DFT results

Compound, Functional, Activation entropy at 298 K and 1 bar relative to the separated reactants on the singlet surface [J/(mol K)], ZPE(TS) − ΣZPE(isolated reactants) for the singlet path [kJ mol⁻¹]
gas-phase ligand-exchange reaction SiH₂I₂ + Ga(CH₃)₃ → SiHI₂CH₃ + GaH(CH₃)₂, ωB97X-D3(BJ), -187.3, 10.5